Computed values

formula  symmetry  functional  result
monoclinic Zr₆As₂N  C2/m  r²SCAN  states at the Fermi level per eV per atom of its element (Zr 4d) 0.75; states at the Fermi level per eV per atom of its element (As 4s) 0.011; states at the Fermi level per eV per atom of its element (As 4p) 0.056; states at the Fermi level per eV per atom of its element (N 2p) 0.064
SnVCl6  P-31c  r²SCAN + SOC  magnetic anisotropy constant 0.016 MJ/m³; magnetic anisotropy energy 0.020 meV per magnetic atom